Calculated properties

VSbO5 (space group C2/c, monoclinic) by HSE06 → calculated widest gap in the density of states around E_F 3.492 eV, calculated energy gap between occupied and unoccupied states 3.492 eV
Rh6BSn4 (space group P63/mmc) by vdW-DF-cx → DOS near E_F (about ±0.4 eV) 0.290 states/eV per atom
Mg3SSe2 (space group Immm, orthorhombic), (010) facet, thickness t = 10.7 Å by r2SCAN → VBM depth below vacuum 5.44 eV
Zr5Pb3 (space group P63/mcm), Hf substituting for Zr (8-fold site), 10% Hf by BEEF-vdW → DOS near E_F (about ±0.4 eV) 0.737 states/eV per atom
Lu2PbCl2 (space group R-3m, rhombohedral), 2D sheet, 2 layers thick by rVV10 → DOS near E_F (about ±0.2 eV) 0.242 states/eV per atom
RuIr5 (space group Cmmm, orthorhombic), (100) facet, thickness t = 3.8 Å by rMS-RPBEl (remark: doubtful: it includes the strain energy of another functional's geometry) → specific surface energy 3.26 J m-2
ordered Sc0.5Ga0.125Al0.375N (space group Cm, monoclinic), silicon substituting for nitrogen (Si_N) (site 6 of 8), substitution level 1/24 by HSE06 → calculated widest gap in the density of states around E_F 0.833 eV, calculated energy gap between occupied and unoccupied states 0.833 eV, total magnetization of the cell 1 μB, largest local magnetic moment (spin contribution) 0.065 μB
LiScIrSb (space group F-43m, cubic) by r2SCAN → m_h* (harmonic average over directions) 0.297 m0
rhombohedral chromium(III) chloride by r2SCAN+rVV10 → formation energy from the elements -1.56 eV atom⁻¹ [measured: CrCl3 (hexagonal): formation enthalpy -563.2 kJ/mol (298 K)]
YAlN2 (space group P-4m2, tetragonal), neutral antisite aluminum on the yttrium sublattice (Al_Y), 32-atom host supercell by HSE06 → average nearest-neighbor outward relaxation at the defect site -0.257 angstrom, maximum host-atom displacement 0.257 angstrom
Pd12AuIn3 (space group P4/mmm, tetragonal), germanium substituting for indium (Ge_In) (site 2 of 2), substitution level 1/6 by optB88-vdW (remark: doubtful: it includes the strain energy of another functional's geometry) → energy of substitution 0.62 eV
ordered RhZn2Ge0.5Si0.5 (space group P-6m2, hexagonal), (11-20) facet, thickness t = 6.1 Å by HSE06 (remark: doubtful: the cells may differ in a second way, such as a distortion that only some of them made, so their differences needn't come from the stated change) → DOS near E_F (about ±0.2 eV) 0.353 states/eV per atom
CdZn5S4Se2 (space group Pm) by HSE06 → calculated widest gap in the density of states around E_F 2.655 eV, calculated energy gap between occupied and unoccupied states 2.655 eV
W7Cr6 (space group R-3m, rhombohedral), (10-11) facet, thickness t = 8.2 Å by PBEsol → DOS near E_F (about ±0.2 eV) 1.149 states/eV per atom
Ta2Mo5 (space group R-3m), (0001) surface, 6.4 Å film by HSEsol+SOC (remark: doubtful) → DOS near E_F (about ±0.2 eV) 0.632 states/eV per atom
Cd6SSe2Te3 (space group C222, orthorhombic), neutral selenium monovacancy (V_Se), 24-atom host supercell by r2SCAN → average nearest-neighbor outward relaxation at the defect site 0.030 angstrom, maximum host-atom displacement 0.788 angstrom